gas-phase dissociation AlH2(OEt) → AlH2 + OEt by CCSD(T)//ωB97X-D3(BJ) (remark: not checked against measurements; a structure keeps a stray imaginary mode) → bond dissociation energy at 0 K 5.01 eV
dissociative (e, 2e) ionization of an isolated (CuH)2 cluster into CuH⁺ and CuH by r2SCAN-D4//ωB97X-D3(BJ) (remark: not checked against measurements) → thermochemical threshold at 0 K 10.91 eV
gas-phase reaction SbH2(NCO) → SbH + HNCO by ωB97M(2)//PBE0-D3(BJ) (remark: not checked against measurements) → ΔH(298 K) of reaction 111.7 kJ mol⁻¹
amorphous Si₂N₂O functionalized with NH₂ at 1.7/nm², OH at 3.4/nm² and NH at 3.4/nm², reaction O-H* + GeCl4 → O-GeCl3* + HCl, supercell area of 1.18 nm² by ωB97M-V//r2SCAN+rVV10 (remark: r2SCAN+rVV10 missed its lab check on barriers; includes a surface proton's move; its edge-sharing tetrahedra may be unusually reactive; one patch of a glass that a learned potential made; the slab has a lower form) → activation energy from the adsorbed state 0.87 eV
zinc blende ZnO with Sr on 4.17% of the cation sites, stress-free, one quasi-random Zn46Sr2O48 cell by LDA (remark: not checked against measurements) → energy referenced to the wurtzite polymorph 15.8 meV per formula unit
the reaction CO* → C* + O* on Ir(111) precovered with 3.9 C per nm², 1.03 nm² cell by r2SCAN+rVV10//rev-vdW-DF2 (remark: not checked against measurements; the search may have missed a lower arrangement of the layer) → reaction energy E_rxn, non-interacting separate adsorbates 2.36 eV
amorphous multicomponent oxide with In, Ga and Zn cations in a mole ratio of 2:3:1, Zn atom (neighbours O at 1.99, 2.01, 2.03 and 2.10 Å; H at 1.86 Å; nearest metal Ga at 2.81 Å; 1.86 Å from the defect) at interstitial H (charge 0; as H on metal; nearest metals Zn at 1.9 Å, Zn at 1.9 Å, In at 2.8 Å, In at 3.0 Å and Ga at 3.2 Å) by LAK on r2SCAN geometries (remark: a learned potential made the glass; the isotropic part lacks core polarization; this form is never the stable one in HSE06) → isotropic ⁶⁷Zn hyperfine coupling constant -27.3 MHz, smallest-magnitude principal value of the ⁶⁷Zn hyperfine tensor -15.4 MHz, ⁶⁷Zn HFC tensor principal value of intermediate magnitude -24.4 MHz, ⁶⁷Zn hyperfine coupling A_zz (largest-magnitude principal value) -42.2 MHz
gas-phase reaction PEt3 → PHEt2 + C2H4 by transition-state theory on CCSD(T)//PBE0-D3(BJ) (remark: not checked against measurements) → log10 of the HPL rate constant k∞ in s⁻¹ at 200 °C -20.0, log10 of the HPL rate constant k∞ in s⁻¹ at 300 °C -14.0, log10 of the HPL rate constant k∞ in s⁻¹ at 400 °C -9.9
gas-phase InF⁺ production via e⁻ + InF(NH₂) → InF⁺ + NH₂ + 2e⁻ by PBE0-D3(BJ)//ωB97X-D3(BJ) (remark: not checked against measurements) → thermochemical threshold at 0 K 10.74 eV
diamond cubic Si, substitutional Zn dopant paired with a Cu interstitial, charge 0, spin 1/2, about Cs symmetry, nucleus: Si with 3 Si at 2.34 to 2.36 Å, 1 Zn at 2.42 Å and 1 Cu at 2.64 Å, 3.93 Å from the atom with the most spin by HSE06 (remark: rough, as it's sensitive to the k-mesh; the isotropic part lacks core polarization) → ²⁹Si a_iso 10.9 MHz, ²⁹Si anisotropic hyperfine parameter b (with A∥ = a + 2b) -0.87 MHz
Mo-doped t-Hf₀.₅Zr₀.₅O₂ (P42/nmc) with 12.5% of cation sites substituted and 6.25% of cation sites vacant for charge compensation, zero external stress, random alloy modelled by one Zr₁₄Hf₁₂Mo₄O₆₄ SQS by r2SCAN (remark: the same calculation in r2SCAN+rVV10 missed its lab check; the tetragonal cell is distorted, and is tetragonal only on average) → mean static relative permittivity at constant strain 31.5, lowest principal static dielectric constant at constant strain 23.7, intermediate principal component of the static permittivity tensor (clamped) 34.4, ε_max^S (static, largest principal value) 36.6
amorphous ternary oxide containing gallium and zinc in a mole ratio of 1 to 5, Ga atom (with a share of the trapped electrons; neighbours O at 1.84, 1.86 and 1.91 Å; nearest metal Ga at 2.59 Å; 1.44 Å from the defect) at an O vacancy (charge 0; the missing O was bonded to 2 Ga and 1 Zn; nearest metals Ga at 1.4 Å, Ga at 1.6 Å, Zn at 1.7 Å, Zn at 3.3 Å and Zn at 3.4 Å) by r2SCAN (remark: such values missed their lab check; a learned potential made the glass) → ⁷¹Ga quadrupole coupling C_Q (eQV_zz/h) 15.6 MHz, EFG asymmetry parameter η 0.34
amorphous multicomponent oxide with In, Ga and Zn cations in a mole ratio of 3:1:2, In atom (with a share of the trapped electrons; neighbours O at 2.23, 2.25, 2.28 and 2.30 Å; nearest metal Zn at 3.10 Å; 1.66 Å from the defect) at an O vacancy holding one H (charge -1; as H on metal; the missing O was bonded to 3 In and 1 Zn; nearest metals In at 1.7 Å, In at 2.1 Å, In at 2.5 Å, In at 2.7 Å and Zn at 3.7 Å) by r2SCAN (remark: not checked against measurements; a learned potential made the glass; it may ionize in a larger cell; metals trap two of the electrons, and in HSE06 such forms are almost never as stable as charge +1; without the cell's charged background, about 0.2 eV higher per unit of positive charge; with the core hole its sign may differ) → initial-state In 1s core-level binding energy shift relative to the In average in the defect-free film 0.28 eV, In 1s binding energy shift in the initial-state approximation, relative to the same atom without the defect 0.38 eV
reaction Ni(dmap)* + H* → Ni* + Hdmap* on Ni(111), Hdmap: 1-dimethylamino-2-propanol, dmap: 1-dimethylamino-2-propoxide by r2SCAN+rVV10//rev-vdW-DF2 (remark: this method puts whole depositions too far uphill) → reaction energy E_rxn, non-interacting separate adsorbates 1.44 eV
H elimination from cyclo[C(CH₃)(SiH)CHCHCHCH]* to give cyclo[C(CH₃)(Si)CHCHCHCH]* + H* on the Si-terminated (011) face of PtSi (b < a < c) by RPBE//rev-vdW-DF2 → activation energy from the adsorbed reactant 0.33 eV
conversion of H₂O and GeH(OH)₂(GeH₃) to GeH₄ and GeH(OH)₃ in an aqueous medium, 1 molar in pure water, molecules treated as undissociated, explicit solvent omitted by ωB97M-V/SMD//B3LYP-D4 (remark: checked against only a few measurements) → change in Gibbs energy on reaction at 25 °C -21.0 kJ mol⁻¹, electronic reaction energy -4.1 kJ mol⁻¹